Calculated properties

At the r2SCAN+rVV10 on r2SCAN geometries level, (111) cleavage with Nb replacing Al atoms at the fracture plane in aluminum (Al) (space group Fm-3m) (3.63 Nb per nm² or 1 per 4 primitive cells of the plane, neutral cell, cut between atomic planes 2.30 Å apart) (remark: the same calculation in r2SCAN missed its lab check) shows a change in relaxed work of separation per Nb atom (bulk-to-surface segregation energy, negative if embrittling) of 0.34 eV and a relative change in relaxed W_sep vs. the pure crystal of 8.9 %.